Relaxed structures from a DFT study of CoCp2 adsorbed on Si(100)-(2×1), with one NH2 and one H on each dimer, and every NH2 on the same side of the row

They can include metastable forms and reference structures, such as a clean host or a free molecule. Learned potentials proposed many of the starting structures, and made any amorphous part.

A slab (C10CoH38N4Si56, net moment 1 μB), relaxed in r2SCAN+rVV10 with the first 32 atoms held:
109
Lattice="10.8715 0 0 0 10.8715 0 0 0 32" pbc="T T F"
H 0.806 0.806 5.006
H 6.239 0.804 5
H 1.912 1.912 5.006
H 7.35 1.914 5
H 3.524 3.524 5.006
H 8.957 3.522 5
H 4.63 4.63 5.006
H 10.068 4.632 5
H 0.804 6.239 5
H 6.242 6.242 5.006
H 7.348 7.348 5.006
H 1.914 7.35 5
H 3.522 8.957 5
H 8.959 8.959 5.006
H 4.632 10.068 5
H 10.066 10.066 5.006
Si 0 0 5.928
Si 5.436 0 5.928
Si 2.718 2.718 5.928
Si 8.154 2.718 5.928
Si 0 5.436 5.928
Si 5.436 5.436 5.928
Si 2.718 8.154 5.928
Si 8.154 8.154 5.928
Si 4.077 1.359 7.287
Si 9.513 1.359 7.287
Si 1.359 4.077 7.287
Si 6.795 4.077 7.287
Si 4.077 6.795 7.287
Si 9.513 6.795 7.287
Si 1.359 9.513 7.287
Si 6.795 9.513 7.287
Si 8.132 0.027 8.646
Si 5.463 2.698 8.642
Si 10.845 2.74 8.646
Si 8.174 5.409 8.642
Si 2.697 5.459 8.644
Si 0.025 8.137 8.643
Si 5.413 8.175 8.644
Si 2.735 10.847 8.643
Si 1.348 1.351 9.922
Si 4.088 4.082 9.917
Si 6.79 6.785 9.917
Si 9.521 9.524 9.923
Si 6.8 1.369 10.085
Si 9.503 4.072 10.085
Si 1.361 6.8 10.078
Si 4.073 9.511 10.078
Si 2.738 2.701 11.21
Si 8.171 8.134 11.211
Si 10.867 0.006 11.27
Si 5.434 5.438 11.257
Si 5.439 0 11.464
Si 8.153 2.72 11.509
Si 0 5.433 11.464
Si 2.726 8.146 11.485
Si 4.007 1.423 12.718
Si 1.444 3.99 12.666
Si 9.449 6.865 12.718
Si 6.882 9.428 12.668
Si 1.296 9.576 12.733
Si 9.579 1.293 12.781
Si 6.716 4.156 12.757
Si 4.15 6.722 12.753
Si 2.205 0.514 13.93
Si 4.907 3.219 13.949
Si 7.653 5.966 13.95
Si 10.358 8.667 13.93
Si 0.512 2.262 13.961
Si 3.179 4.919 13.955
Si 5.953 7.693 13.956
Si 8.611 10.36 13.961
H 2.598 0.147 15.331
H 5.264 2.82 15.347
H 8.052 5.61 15.348
H 10.726 8.274 15.331
N 0.116 2.932 15.506
N 7.944 10.758 15.507
N 2.555 5.209 15.569
H 1.75 5.825 15.6
N 5.663 8.313 15.571
H 5.046 9.117 15.604
H 0.843 3.49 15.941
H 7.386 10.032 15.944
H 7.965 2.913 16.039
H 5.636 5.242 16.129
H 8.481 0.397 16.194
H 10.474 2.399 16.194
H 3.22 5.509 16.273
H 5.364 7.647 16.274
C 8.017 2.86 17.116
C 5.582 5.279 17.207
H 6.434 1.377 17.624
H 9.478 4.458 17.631
H 4.13 3.655 17.693
H 7.18 6.742 17.743
C 7.187 2.074 17.961
C 8.79 3.695 17.964
C 4.824 4.407 18.038
C 6.43 6.034 18.063
Co 6.811 4.045 18.401
C 7.556 2.319 19.331
C 8.542 3.322 19.333
C 5.098 4.732 19.412
C 6.088 5.731 19.427
H 7.115 1.85 20.197
H 9.002 3.769 20.201
H 4.657 4.253 20.272
H 6.551 6.163 20.302

A slab (C10CoH38N4Si56, net moment 1 μB), relaxed in r2SCAN+rVV10 with the first 32 atoms held:
109
Lattice="10.8715 0 0 0 10.8715 0 0 0 32" pbc="T T F"
H 0.806 0.806 5.006
H 6.239 0.804 5
H 1.912 1.912 5.006
H 7.35 1.914 5
H 3.524 3.524 5.006
H 8.957 3.522 5
H 4.63 4.63 5.006
H 10.068 4.632 5
H 0.804 6.239 5
H 6.242 6.242 5.006
H 7.348 7.348 5.006
H 1.914 7.35 5
H 3.522 8.957 5
H 8.959 8.959 5.006
H 4.632 10.068 5
H 10.066 10.066 5.006
Si 0 0 5.928
Si 5.436 0 5.928
Si 2.718 2.718 5.928
Si 8.154 2.718 5.928
Si 0 5.436 5.928
Si 5.436 5.436 5.928
Si 2.718 8.154 5.928
Si 8.154 8.154 5.928
Si 4.077 1.359 7.287
Si 9.513 1.359 7.287
Si 1.359 4.077 7.287
Si 6.795 4.077 7.287
Si 4.077 6.795 7.287
Si 9.513 6.795 7.287
Si 1.359 9.513 7.287
Si 6.795 9.513 7.287
Si 8.131 0.022 8.641
Si 5.458 2.696 8.644
Si 10.85 2.74 8.644
Si 8.174 5.416 8.646
Si 2.696 5.46 8.641
Si 0.023 8.131 8.645
Si 5.413 8.177 8.644
Si 2.742 10.848 8.645
Si 1.36 1.358 9.921
Si 4.078 4.082 9.918
Si 6.791 6.797 9.925
Si 9.509 9.512 9.919
Si 6.794 1.354 10.079
Si 9.513 4.077 10.08
Si 1.363 6.794 10.081
Si 4.077 9.509 10.085
Si 2.723 2.72 11.233
Si 5.433 5.437 11.245
Si 8.152 8.156 11.243
Si 0.002 10.866 11.235
Si 8.159 2.708 11.473
Si 0.01 5.429 11.476
Si 2.728 8.141 11.487
Si 5.446 10.859 11.481
Si 9.603 1.295 12.725
Si 4.013 1.428 12.71
Si 1.454 4.015 12.728
Si 6.726 4.138 12.715
Si 9.45 6.864 12.714
Si 6.885 9.449 12.749
Si 1.288 9.575 12.719
Si 4.169 6.731 12.755
Si 2.208 0.511 13.907
Si 4.932 3.218 13.933
Si 7.664 5.924 13.922
Si 10.363 8.656 13.937
Si 0.523 2.235 13.96
Si 3.241 4.943 13.986
Si 5.983 7.65 13.986
Si 8.684 10.393 13.976
H 2.594 0.146 15.3
H 5.32 2.843 15.33
H 8.04 5.546 15.323
H 10.736 8.262 15.333
N 8.404 0.017 15.628
N 0.219 2.703 15.616
N 2.938 5.368 15.646
H 10.662 3.611 15.747
N 5.753 8.05 15.667
H 7.858 0.861 15.755
H 2.493 6.254 15.849
H 2.635 8.545 15.893
H 5.094 8.784 15.903
H 5.103 0.175 16.009
H 10.586 2.022 16.173
H 2.522 4.648 16.224
H 8.021 10.171 16.234
H 5.563 7.255 16.264
C 2.449 8.669 16.95
H 0.926 10.311 16.98
C 4.907 0.283 17.066
H 3.238 1.777 17.097
C 1.556 9.628 17.532
C 3.91 1.134 17.648
H 3.873 7.259 17.925
C 3.11 8.016 18.012
H 6.264 9.67 18.017
C 5.515 10.442 18.118
Co 3.462 10.066 18.174
C 1.573 9.472 18.949
C 4.001 1.042 19.069
C 2.577 8.527 19.251
C 4.942 0.03 19.359
H 1 10.048 19.658
H 3.387 1.57 19.78
H 2.891 8.221 20.237
H 5.203 10.537 20.341

A slab (C10CoH38N4Si56, net moment 1 μB), relaxed in r2SCAN+rVV10 with the first 32 atoms held:
109
Lattice="10.8715 0 0 0 10.8715 0 0 0 32" pbc="T T F"
H 0.806 0.806 5.006
H 6.239 0.804 5
H 1.912 1.912 5.006
H 7.35 1.914 5
H 3.524 3.524 5.006
H 8.957 3.522 5
H 4.63 4.63 5.006
H 10.068 4.632 5
H 0.804 6.239 5
H 6.242 6.242 5.006
H 7.348 7.348 5.006
H 1.914 7.35 5
H 3.522 8.957 5
H 8.959 8.959 5.006
H 4.632 10.068 5
H 10.066 10.066 5.006
Si 0 0 5.928
Si 5.436 0 5.928
Si 2.718 2.718 5.928
Si 8.154 2.718 5.928
Si 0 5.436 5.928
Si 5.436 5.436 5.928
Si 2.718 8.154 5.928
Si 8.154 8.154 5.928
Si 4.077 1.359 7.287
Si 9.513 1.359 7.287
Si 1.359 4.077 7.287
Si 6.795 4.077 7.287
Si 4.077 6.795 7.287
Si 9.513 6.795 7.287
Si 1.359 9.513 7.287
Si 6.795 9.513 7.287
Si 8.132 0.023 8.644
Si 5.457 2.697 8.646
Si 10.849 2.742 8.641
Si 8.177 5.414 8.644
Si 2.695 5.459 8.644
Si 0.024 8.13 8.645
Si 5.413 8.177 8.641
Si 2.74 10.85 8.644
Si 1.36 1.365 9.918
Si 4.074 4.08 9.924
Si 6.792 6.795 9.919
Si 9.514 9.513 9.921
Si 6.796 1.36 10.08
Si 9.516 4.077 10.081
Si 1.359 6.792 10.084
Si 4.077 9.51 10.078
Si 0.006 0.003 11.233
Si 2.716 2.721 11.245
Si 5.435 5.439 11.241
Si 8.156 8.149 11.236
Si 8.164 2.712 11.477
Si 0.01 5.424 11.486
Si 2.728 8.143 11.48
Si 5.442 10.863 11.474
Si 9.609 1.3 12.729
Si 4.01 1.422 12.715
Si 6.732 4.147 12.715
Si 4.168 6.733 12.745
Si 9.442 6.858 12.72
Si 6.886 9.45 12.725
Si 1.296 9.584 12.71
Si 1.451 4.014 12.753
Si 2.217 0.501 13.933
Si 4.944 3.21 13.923
Si 7.644 5.939 13.938
Si 10.362 8.668 13.906
Si 0.527 2.225 13.986
Si 3.264 4.938 13.982
Si 5.965 7.676 13.977
Si 8.676 10.392 13.959
H 2.604 0.125 15.33
H 5.319 2.836 15.325
H 8.014 5.549 15.335
H 10.749 8.305 15.3
N 0.232 2.661 15.645
N 5.685 8.171 15.628
N 8.375 10.862 15.615
H 7.954 0.901 15.748
N 3.031 5.349 15.66
H 10.602 3.521 15.83
H 5.136 9.013 15.756
H 10.784 5.846 15.872
H 2.383 6.094 15.888
H 2.373 8.351 16.013
H 10.726 1.93 16.236
H 5.306 7.453 16.236
H 7.87 10.184 16.176
H 2.822 4.559 16.259
C 10.591 5.962 16.929
H 9.068 7.604 16.962
C 2.174 8.452 17.07
H 0.498 9.938 17.104
C 9.695 6.918 17.512
C 1.171 9.295 17.653
H 1.136 4.545 17.9
C 0.375 5.304 17.989
H 3.528 6.963 18.019
C 2.778 7.733 18.121
Co 0.726 7.353 18.166
C 9.706 6.753 18.929
C 1.256 9.194 19.074
C 10.707 5.805 19.229
C 2.2 8.185 19.363
H 9.13 7.325 19.639
H 0.636 9.715 19.786
H 0.143 5.491 20.215
H 2.46 7.815 20.343

A slab (C10CoH38N4Si56, net moment 1 μB), relaxed in r2SCAN+rVV10 with the first 32 atoms held:
109
Lattice="10.8715 0 0 0 10.8715 0 0 0 32" pbc="T T F"
H 0.806 0.806 5.006
H 6.239 0.804 5
H 1.912 1.912 5.006
H 7.35 1.914 5
H 3.524 3.524 5.006
H 8.957 3.522 5
H 4.63 4.63 5.006
H 10.068 4.632 5
H 0.804 6.239 5
H 6.242 6.242 5.006
H 7.348 7.348 5.006
H 1.914 7.35 5
H 3.522 8.957 5
H 8.959 8.959 5.006
H 4.632 10.068 5
H 10.066 10.066 5.006
Si 0 0 5.928
Si 5.436 0 5.928
Si 2.718 2.718 5.928
Si 8.154 2.718 5.928
Si 0 5.436 5.928
Si 5.436 5.436 5.928
Si 2.718 8.154 5.928
Si 8.154 8.154 5.928
Si 4.077 1.359 7.287
Si 9.513 1.359 7.287
Si 1.359 4.077 7.287
Si 6.795 4.077 7.287
Si 4.077 6.795 7.287
Si 9.513 6.795 7.287
Si 1.359 9.513 7.287
Si 6.795 9.513 7.287
Si 8.13 0.023 8.644
Si 5.459 2.694 8.645
Si 10.849 2.74 8.641
Si 8.176 5.414 8.644
Si 2.696 5.458 8.643
Si 0.021 8.133 8.646
Si 5.413 8.178 8.641
Si 2.741 10.849 8.645
Si 1.356 1.359 9.919
Si 4.078 4.077 9.921
Si 6.796 6.8 9.918
Si 9.51 9.515 9.924
Si 6.795 1.355 10.084
Si 9.512 4.073 10.078
Si 1.36 6.795 10.08
Si 4.08 9.512 10.081
Si -0.001 0.002 11.241
Si 2.719 2.713 11.236
Si 5.441 5.438 11.233
Si 8.152 8.155 11.245
Si 8.164 2.706 11.48
Si 0.006 5.426 11.474
Si 2.728 8.147 11.477
Si 5.445 10.859 11.486
Si 9.604 1.296 12.745
Si 4.005 1.421 12.72
Si 1.449 4.013 12.726
Si 6.731 4.146 12.71
Si 4.173 6.734 12.729
Si 9.445 6.857 12.715
Si 1.295 9.582 12.714
Si 6.886 9.448 12.753
Si 2.208 0.502 13.938
Si 4.926 3.23 13.906
Si 7.652 5.935 13.932
Si 10.379 8.645 13.923
Si 0.529 2.239 13.977
Si 3.24 4.955 13.96
Si 5.962 7.659 13.986
Si 8.699 10.372 13.983
H 2.577 0.111 15.334
H 5.312 2.865 15.299
H 8.039 5.559 15.33
H 10.755 8.27 15.325
N 0.249 2.732 15.629
N 2.94 5.425 15.615
N 5.668 8.093 15.646
H 2.52 6.336 15.748
N 8.465 10.782 15.66
H 10.571 3.574 15.758
H 5.166 8.952 15.832
H 5.345 0.401 15.873
H 7.818 0.657 15.888
H 7.8 2.91 16.014
H 10.743 2.014 16.236
H 2.435 4.748 16.177
H 5.293 7.36 16.237
H 8.255 9.993 16.259
C 5.15 0.519 16.929
H 3.623 2.157 16.955
C 7.599 3.013 17.071
H 5.92 4.495 17.099
C 4.25 1.474 17.509
C 6.593 3.855 17.651
H 6.567 9.976 17.905
H 8.956 1.529 18.024
C 5.803 10.734 17.992
C 8.203 2.297 18.123
Co 6.15 1.913 18.166
C 4.258 1.31 18.925
C 6.676 3.756 19.072
C 5.261 0.366 19.229
C 7.62 2.748 19.363
H 3.679 1.882 19.633
H 6.054 4.277 19.782
H 5.567 0.055 20.216
H 7.879 2.381 20.345

A slab (C10CoH38N4Si56, net moment 1 μB), relaxed in r2SCAN+rVV10 with the first 32 atoms held:
109
Lattice="10.8715 0 0 0 10.8715 0 0 0 32" pbc="T T F"
H 0.806 0.806 5.006
H 6.239 0.804 5
H 1.912 1.912 5.006
H 7.35 1.914 5
H 3.524 3.524 5.006
H 8.957 3.522 5
H 4.63 4.63 5.006
H 10.068 4.632 5
H 0.804 6.239 5
H 6.242 6.242 5.006
H 7.348 7.348 5.006
H 1.914 7.35 5
H 3.522 8.957 5
H 8.959 8.959 5.006
H 4.632 10.068 5
H 10.066 10.066 5.006
Si 0 0 5.928
Si 5.436 0 5.928
Si 2.718 2.718 5.928
Si 8.154 2.718 5.928
Si 0 5.436 5.928
Si 5.436 5.436 5.928
Si 2.718 8.154 5.928
Si 8.154 8.154 5.928
Si 4.077 1.359 7.287
Si 9.513 1.359 7.287
Si 1.359 4.077 7.287
Si 6.795 4.077 7.287
Si 4.077 6.795 7.287
Si 9.513 6.795 7.287
Si 1.359 9.513 7.287
Si 6.795 9.513 7.287
Si 8.127 0.026 8.647
Si 5.457 2.691 8.648
Si 10.847 2.737 8.644
Si 8.179 5.411 8.643
Si 2.696 5.455 8.637
Si 0.016 8.132 8.642
Si 5.419 8.182 8.642
Si 2.745 10.859 8.646
Si 1.362 1.367 9.927
Si 4.068 4.069 9.919
Si 6.805 6.803 9.915
Si 9.503 9.511 9.922
Si 6.794 1.357 10.097
Si 9.493 4.052 10.083
Si 1.355 6.787 10.065
Si 4.111 9.547 10.079
Si 5.455 5.418 11.207
Si 0.004 10.864 11.227
Si 2.713 2.726 11.264
Si 8.147 8.162 11.259
Si 10.866 5.403 11.45
Si 2.744 8.166 11.409
Si 5.462 0.02 11.541
Si 8.138 2.699 11.519
Si 4.173 6.749 12.629
Si 9.59 1.244 12.748
Si 1.403 4.006 12.744
Si 9.441 6.817 12.683
Si 1.345 9.582 12.664
Si 4.007 1.48 12.776
Si 6.68 4.149 12.755
Si 6.905 9.446 12.809
Si 10.479 8.558 13.841
Si 2.208 0.5 13.922
Si 3.157 5.076 13.905
Si 7.638 5.952 13.924
Si 0.474 2.204 13.977
Si 5.901 7.649 13.955
Si 8.814 10.254 14.02
Si 4.843 3.339 14.056
H 6.788 1.441 14.201
H 10.862 8.186 15.247
H 2.563 0.069 15.31
C 6.64 1.513 15.268
H 8.02 5.597 15.329
H 2.25 6.708 15.332
N 2.779 5.849 15.437
N 5.26 8.065 15.517
N 10.741 2.609 15.56
H 5.492 4.043 15.612
H 5.114 10.796 15.679
H 8.072 3.144 15.842
N 8.837 10.448 15.752
H 2.743 3.069 15.86
H 4.605 7.392 15.904
C 5.779 0.692 16.049
H 10.21 1.855 15.987
C 7.353 2.399 16.149
Co 5.291 2.705 16.228
H 0.524 2.974 16.241
H 2.343 5.289 16.159
H 5.904 8.385 16.228
H 8.095 0.02 16.27
H 9.246 9.689 16.276
C 3.245 2.87 16.798
H 4.242 4.83 17.271
C 5.927 1.107 17.401
H 2.179 1.023 17.46
C 6.919 2.135 17.463
C 4.054 3.803 17.547
C 2.789 1.877 17.72
H 5.354 0.737 18.236
H 7.224 2.665 18.352
C 4.076 3.334 18.897
C 3.297 2.178 18.988
H 4.62 3.803 19.705
H 3.156 1.581 19.88

A slab (C10CoH38N4Si56, net moment 1 μB), relaxed in r2SCAN+rVV10 with the first 32 atoms held:
109
Lattice="10.8715 0 0 0 10.8715 0 0 0 32" pbc="T T F"
H 0.806 0.806 5.006
H 6.239 0.804 5
H 1.912 1.912 5.006
H 7.35 1.914 5
H 3.524 3.524 5.006
H 8.957 3.522 5
H 4.63 4.63 5.006
H 10.068 4.632 5
H 0.804 6.239 5
H 6.242 6.242 5.006
H 7.348 7.348 5.006
H 1.914 7.35 5
H 3.522 8.957 5
H 8.959 8.959 5.006
H 4.632 10.068 5
H 10.066 10.066 5.006
Si 0 0 5.928
Si 5.436 0 5.928
Si 2.718 2.718 5.928
Si 8.154 2.718 5.928
Si 0 5.436 5.928
Si 5.436 5.436 5.928
Si 2.718 8.154 5.928
Si 8.154 8.154 5.928
Si 4.077 1.359 7.287
Si 9.513 1.359 7.287
Si 1.359 4.077 7.287
Si 6.795 4.077 7.287
Si 4.077 6.795 7.287
Si 9.513 6.795 7.287
Si 1.359 9.513 7.287
Si 6.795 9.513 7.287
Si 8.131 0.025 8.645
Si 5.459 2.701 8.644
Si 10.848 2.742 8.643
Si 8.169 5.415 8.644
Si 2.696 5.461 8.647
Si 0.027 8.132 8.641
Si 5.412 8.176 8.646
Si 2.741 10.844 8.64
Si 1.357 1.351 9.911
Si 4.083 4.085 9.926
Si 6.787 6.791 9.928
Si 9.52 9.515 9.914
Si 6.794 1.366 10.081
Si 9.507 4.079 10.078
Si 1.363 6.802 10.085
Si 4.072 9.509 10.083
Si 2.731 2.697 11.216
Si 8.172 8.144 11.222
Si 0.004 10.87 11.241
Si 5.428 5.444 11.269
Si 8.157 2.721 11.485
Si 10.87 5.437 11.47
Si 2.723 8.151 11.499
Si 5.438 10.868 11.47
Si 9.599 1.296 12.729
Si 4.012 1.428 12.723
Si 1.441 3.992 12.673
Si 6.725 4.15 12.742
Si 9.448 6.87 12.731
Si 6.899 9.45 12.686
Si 1.285 9.586 12.737
Si 4.151 6.735 12.778
Si 2.212 0.515 13.944
Si 4.913 3.235 13.935
Si 7.646 5.956 13.948
Si 0.522 2.243 13.956
Si 3.167 4.935 13.955
Si 5.972 7.707 13.962
Si 10.359 8.666 13.952
Si 8.664 10.39 13.961
H 2.59 0.145 15.347
H 5.281 2.844 15.337
H 8.031 5.588 15.35
H 10.728 8.292 15.353
N 2.48 5.328 15.494
N 8.314 0.013 15.596
N 0.22 2.792 15.593
N 5.726 8.35 15.566
H 5.29 9.264 15.585
H 7.843 0.901 15.703
H 10.444 3.57 15.666
H 1.897 4.601 15.898
H 10.791 2.071 16.24
H 3.045 5.767 16.21
H 7.849 10.19 16.17
H 5.283 7.766 16.268
H 5.425 5.429 16.425
H 2.839 8.136 16.357
C 2.867 8.095 17.436
C 5.348 5.503 17.5
H 1.36 6.522 17.904
H 3.701 4.076 17.986
H 6.83 7.081 18.024
H 4.487 9.526 17.997
C 4.436 4.79 18.33
C 6.087 6.366 18.345
C 2.09 7.234 18.26
C 3.731 8.816 18.297
Co 4.077 6.801 18.628
C 2.368 7.534 19.636
C 4.721 5.103 19.701
C 5.722 6.089 19.711
C 3.392 8.495 19.66
H 1.922 7.051 20.491
H 3.874 8.898 20.538
H 4.204 4.704 20.56
H 6.127 6.584 20.58

A slab (C10CoH38N4Si56, net moment 1 μB), relaxed in r2SCAN+rVV10 with the first 32 atoms held:
109
Lattice="10.8715 0 0 0 10.8715 0 0 0 32" pbc="T T F"
H 0.806 0.806 5.006
H 6.239 0.804 5
H 1.912 1.912 5.006
H 7.35 1.914 5
H 3.524 3.524 5.006
H 8.957 3.522 5
H 4.63 4.63 5.006
H 10.068 4.632 5
H 0.804 6.239 5
H 6.242 6.242 5.006
H 7.348 7.348 5.006
H 1.914 7.35 5
H 3.522 8.957 5
H 8.959 8.959 5.006
H 4.632 10.068 5
H 10.066 10.066 5.006
Si 0 0 5.928
Si 5.436 0 5.928
Si 2.718 2.718 5.928
Si 8.154 2.718 5.928
Si 0 5.436 5.928
Si 5.436 5.436 5.928
Si 2.718 8.154 5.928
Si 8.154 8.154 5.928
Si 4.077 1.359 7.287
Si 9.513 1.359 7.287
Si 1.359 4.077 7.287
Si 6.795 4.077 7.287
Si 4.077 6.795 7.287
Si 9.513 6.795 7.287
Si 1.359 9.513 7.287
Si 6.795 9.513 7.287
Si 8.131 0.023 8.644
Si 5.459 2.694 8.645
Si 10.849 2.74 8.641
Si 8.176 5.414 8.644
Si 2.696 5.458 8.644
Si 0.021 8.133 8.646
Si 5.413 8.178 8.641
Si 2.741 10.849 8.645
Si 1.357 1.359 9.919
Si 4.078 4.077 9.921
Si 6.796 6.8 9.918
Si 9.51 9.515 9.925
Si 6.795 1.355 10.084
Si 9.513 4.073 10.079
Si 1.36 6.795 10.08
Si 4.08 9.512 10.081
Si 0 0.002 11.242
Si 2.72 2.713 11.236
Si 5.441 5.438 11.233
Si 8.152 8.155 11.245
Si 8.164 2.706 11.48
Si 0.006 5.426 11.474
Si 2.729 8.147 11.477
Si 5.445 10.859 11.487
Si 9.604 1.296 12.745
Si 4.006 1.422 12.721
Si 1.45 4.013 12.726
Si 6.732 4.146 12.71
Si 4.174 6.734 12.729
Si 9.445 6.857 12.715
Si 1.296 9.582 12.715
Si 6.887 9.448 12.753
Si 2.208 0.503 13.939
Si 4.927 3.231 13.908
Si 7.653 5.935 13.933
Si 10.38 8.645 13.923
Si 0.529 2.24 13.978
Si 3.241 4.955 13.96
Si 5.963 7.66 13.986
Si 8.699 10.372 13.982
H 2.578 0.112 15.336
H 5.314 2.868 15.301
H 8.039 5.558 15.33
H 10.755 8.27 15.326
N 0.248 2.733 15.629
N 2.939 5.426 15.615
N 5.669 8.093 15.646
H 2.519 6.337 15.747
N 8.465 10.782 15.66
H 10.572 3.576 15.757
H 5.168 8.954 15.832
H 5.349 0.403 15.881
H 7.82 0.659 15.888
H 7.809 2.907 16.026
H 10.741 2.016 16.237
H 2.434 4.75 16.177
H 5.292 7.362 16.237
H 8.253 9.993 16.259
C 5.156 0.519 16.938
H 3.634 2.162 16.97
C 7.611 3.005 17.084
H 5.938 4.495 17.123
C 4.259 1.475 17.521
C 6.61 3.849 17.671
H 6.568 9.967 17.908
H 8.967 1.514 18.027
C 5.807 10.728 17.997
C 8.217 2.284 18.131
Co 6.162 1.906 18.177
C 4.267 1.308 18.937
C 6.696 3.745 19.09
C 5.27 0.36 19.237
C 7.637 2.73 19.374
H 3.691 1.88 19.647
H 6.078 4.264 19.805
H 5.576 0.046 20.223
H 7.896 2.357 20.353

A slab (H28N4Si56), relaxed in r2SCAN+rVV10 with the first 32 atoms held:
88
Lattice="10.8715 0 0 0 10.8715 0 0 0 28" pbc="T T F"
H 0.806 0.806 5.006
H 6.239 0.804 5
H 1.912 1.912 5.006
H 7.35 1.914 5
H 3.524 3.524 5.006
H 8.957 3.522 5
H 4.63 4.63 5.006
H 10.068 4.632 5
H 0.804 6.239 5
H 6.242 6.242 5.006
H 7.348 7.348 5.006
H 1.914 7.35 5
H 3.522 8.957 5
H 8.959 8.959 5.006
H 4.632 10.068 5
H 10.066 10.066 5.006
Si 0 0 5.928
Si 5.436 0 5.928
Si 2.718 2.718 5.928
Si 8.154 2.718 5.928
Si 0 5.436 5.928
Si 5.436 5.436 5.928
Si 2.718 8.154 5.928
Si 8.154 8.154 5.928
Si 4.077 1.359 7.287
Si 9.513 1.359 7.287
Si 1.359 4.077 7.287
Si 6.795 4.077 7.287
Si 4.077 6.795 7.287
Si 9.513 6.795 7.287
Si 1.359 9.513 7.287
Si 6.795 9.513 7.287
Si 8.132 0.025 8.645
Si 5.462 2.698 8.642
Si 10.847 2.74 8.645
Si 8.174 5.41 8.642
Si 2.695 5.459 8.643
Si 0.024 8.136 8.644
Si 5.413 8.177 8.643
Si 2.736 10.848 8.644
Si 1.352 1.354 9.924
Si 4.084 4.082 9.917
Si 6.79 6.788 9.917
Si 9.518 9.52 9.924
Si 6.799 1.366 10.083
Si 9.507 4.073 10.083
Si 1.361 6.799 10.079
Si 4.073 9.511 10.079
Si 2.736 2.704 11.22
Si 8.169 8.135 11.22
Si 10.868 0.004 11.264
Si 5.432 5.44 11.251
Si 5.439 0 11.467
Si 8.156 2.717 11.499
Si 0.001 5.433 11.468
Si 2.726 8.146 11.485
Si 4.01 1.422 12.725
Si 1.442 3.995 12.681
Si 6.72 4.154 12.738
Si 9.449 6.862 12.726
Si 6.878 9.431 12.68
Si 1.295 9.577 12.729
Si 9.581 1.291 12.77
Si 4.149 6.722 12.754
Si 2.203 0.514 13.93
Si 4.925 3.22 13.944
Si 7.65 5.949 13.946
Si 10.359 8.669 13.929
Si 0.506 2.258 13.961
Si 3.2 4.907 13.956
Si 5.963 7.675 13.954
Si 8.615 10.365 13.961
H 2.588 0.141 15.331
H 10.731 8.285 15.331
H 5.283 2.858 15.352
H 8.013 5.59 15.353
N 0.089 2.907 15.513
N 7.968 10.779 15.515
N 2.65 5.159 15.603
N 5.706 8.237 15.597
H 1.96 5.889 15.735
H 4.993 8.948 15.712
H 0.796 3.497 15.939
H 7.378 10.07 15.939
H 8.56 0.339 16.209
H 10.521 2.32 16.206
H 3.364 5.251 16.313
H 5.577 7.529 16.307
